Pd1 Si1 Sr1 [#194], (10-13)-oriented surface by r²SCAN -> work function 3.09 eV
ThCr2Si2-type SmCo2Si2, (103)-oriented surface, no spin by r²SCAN -> work function 3.98 eV
hcp Ti, (20-23)-oriented surface by r²SCAN -> work function 3.69 eV; vs lab value: Ti (P63/mmc): work function 4.1 eV (approximate value, photoelectric threshold)
Hf3 Si2 [#127], (310)-oriented surface by r²SCAN -> work function 3.93 eV
Ag6 In1 Li12 [#148], (5-3-22)-oriented surface by r²SCAN -> work function 3.20 eV
B1 Ta4 Zn1 [#124], (112)-oriented surface by PBEsol -> work function 3.97 eV
Ta1 W4 [#87], (501)-oriented surface by r²SCAN -> work function 4.20 eV
In1 Mg3 Rh1 [#63], (113)-oriented surface by r²SCAN -> work function 3.93 eV
K1 Mo3 Te3 [#176], (21-30)-oriented surface by r2SCAN+rVV10 -> work function 3.64 eV
N1 Ti2 Zn1 [#63], (010)-oriented surface by r2SCAN+rVV10 -> work function 4.77 eV
NaB6 [Pm-3m], (211) surface by PBEsol -> work function 4.46 eV
In2Hf4N3 [P-3m1], (0001) surface by r²SCAN -> work function 4.03 eV